DFT results

Crystal; Case; Functional; Remark; Ligand uptake energy (negative = exothermic) [eV]
pristine amorphous Al₂O₃ surface; reaction Al* + CF3COOH(g) → Al(CF3COO)* + H* (on O) at a top Al atom (originally bonded to 3 O), periodic surface cell, 1.11 nm² in area; HSE06-D3(BJ)//r2SCAN+rVV10; "not checked against measurements; one patch of a glass that a learned potential made"; -2.80
α-AlF₃(01-12), five-coordinated site; reaction Al* + pyridine(g) → Al(py)* (py = pyridine) at a top Al atom (originally bonded to 5 F), periodic surface cell, 1.92 nm² in area; r2SCAN+rVV10; not checked against measurements; -2.26
fluorinated m-HfO₂(-111), F areal density 18.3 × 10¹⁴ cm⁻²; reaction Hf* + F* + Hhfac(g) → Hf(hfac)* + HF(g) at a top Hf atom (originally bonded to already come out onto the surface, 6.3 Å from its site, and has 6 F), with surface reconstruction, 1.31 nm² surface cell; rev-vdW-DF2//r2SCAN+rVV10; "not checked against measurements; the surface has many rebuilt forms, and lower ones may exist; the surface is metastable, as it has a lower form"; -0.07